HSE06 on r²SCAN geometries gives an O atom (bonded to 3 In and 1 Ga; 2.86 Å from the defect) at interstitial H (charge +1; as a hydroxyl; nearest metals Ga at 2.5 Å, Zn at 2.5 Å, Zn at 2.7 Å, Ga at 2.8 Å and Ga at 3.0 Å) in a-InGaZnO₄ (remark: such values missed their lab check; a learned potential made the glass; includes a lasting rearrangement of the glass) a quadrupole coupling C_Q of ¹⁷O of 1.74 MHz.